DFT results

Mg-Ti co-doped wurtzite AlN with 16.7% Mg and 16.7% Ti on the cation sites, stress-free, one quasi-random Al32Mg8Ti8N48 cell, lowest unconstrained path found for polarization reversal in 48 formula units | HSE06 on r²SCAN+rVV10 geometries | calculated E_gap (at the transition state): 2.90 eV
polar orthorhombic (Pca21) ZrO2 with Yb on 18.8% of the cation sites and compensating vacancies on 4.69% of the O sites, stress-free, one quasi-random Zr26Yb6O61 cell | hybrid DFT (HSE06) (remark: not checked against measurements; the polar phase is strongly distorted; 4f levels left out) | calculated E_gap (counting any defect levels): 5.20 eV
perovskite phase of CaTiO3, (110) film at 0% biaxial strain, space group P-1 | DD-PBE0 on r²SCAN+rVV10 geometries (remark: not checked against measurements) | calculated E_gap: 3.83 eV
rutile TiO2 supercell (8 formula units) containing 1 interstitial H plus 1 N substituting for O, lowest arrangement found, stress-free, space group Cm | HSE06 on r²SCAN+rVV10 geometries (remark: not checked against measurements) | calculated E_gap: 3.54 eV